According to transition-state theory on r2SCAN+rVV10, the reaction AlH3(NMe3) → AlH3* + NMe3* (AlH3(NMe3) = trihydrido(trimethylamine)aluminium) at a full inhibitor layer of aniline (bound by aniline → C6H6N* + ½ H2; 4.5 per nm²) on clean TiN(100) surface (1.78 nm² cell, gas at 10 Pa) (remark: not checked against measurements; a by-product's leaving isn't counted; a higher saddle may lie on the way; from a constrained structure, not a true saddle; its electronic state is in doubt; other bonds change too; the inhibitors move aside, over an unknown barrier; the product can fall back, so it assumes a further step that takes 1 s; with estimated vibrations) has a common logarithm of the net per-site reaction rate in s⁻¹ at 150 °C, competition from other reactions ignored of -24.3, a common logarithm of the net per-site reaction rate in s⁻¹ at 250 °C, competition from other reactions ignored of -19.8 and a common logarithm of the net per-site reaction rate in s⁻¹ at 350 °C, competition from other reactions ignored of -18.5.
According to transition-state theory on ωB97M-V//r2SCAN+rVV10, the reaction Hf(NEtMe)4 → HfC12H32N4(H)* (in which the surface's O-H bond parts, with what it took from the surface in brackets; Hf(NEtMe)4 = tetrakis(ethylmethylamido)hafnium) at a full inhibitor layer of aniline (bound by aniline + OH* → C6H6N* + H2O; 4.2 per nm²) on amorphous HfO2 with 6.7 OH per nm² (1.19 nm² cell, gas at 10 Pa) (remark: not checked against measurements; a product has no bond to the surface, and might desorb; a surface atom is drawn up, over an unknown barrier; an unconfirmed saddle; crowded by its periodic images; one patch of a glass that a learned potential made; the product can fall back, so it assumes a further step that takes 1 s; with estimated vibrations) has a common logarithm of the net per-site reaction rate in s⁻¹ at 150 °C, competition from other reactions ignored of -31.9, a common logarithm of the net per-site reaction rate in s⁻¹ at 250 °C, competition from other reactions ignored of -29.3 and a common logarithm of the net per-site reaction rate in s⁻¹ at 350 °C, competition from other reactions ignored of -27.6.
According to transition-state theory on HSE06-D3(BJ)//r2SCAN+rVV10, dicarbonyl(methylcyclopentadienyl)(nitrosyl)molybdenum adsorbed on a full inhibitor layer of bis(dimethylamino)dimethylsilane (bound by SiMe2(NMe2)2 + H* → SiC4H12N* + C2H7N; 2.1 per nm²), less one molecule per cell, on amorphous SiO2 with 4.1 OH/nm² (1.45 nm² cell) (remark: not checked against measurements; one patch of a glass that a learned potential made; the reference layer relaxed to a lower form; the slab has a lower form; with estimated vibrations) has an Arrhenius activation energy of molecular desorption at 250 °C of 0.74 eV, a log10(k_des/s⁻¹) for molecular desorption at 150 °C of 9.1, a log10(k_des/s⁻¹) for molecular desorption at 250 °C of 10.8 and a log10(k_des/s⁻¹) for molecular desorption at 350 °C of 11.9.
According to transition-state theory on rev-vdW-DF2//r2SCAN+rVV10, the reaction C4H9S* → C4H9* + S* at a full inhibitor layer of butanethiol (bound by BuSH → C4H9S* + ½ H2; 5.3 per nm²) on W(110) surface covered by half a monolayer of oxygen on triply coordinated sites in a (2×1) pattern (1.70 nm² cell) (remark: r2SCAN+rVV10 missed its lab check on layers' densities and losses; with estimated vibrations) has a log10 of the first-order rate constant of the forward reaction in s⁻¹ at 250 °C of 5.0.